HSE run on O vacancy in low-density a-InGaZnO₄ (density 4.75 g/cm³), model 4 (168 atoms/cell), Fermi level at E_C, reservoir ½O₂ (remark: a learned potential made the glass; not checked against measurements) finished: formation energy at the most stable site in charge state +2 = 2.67 eV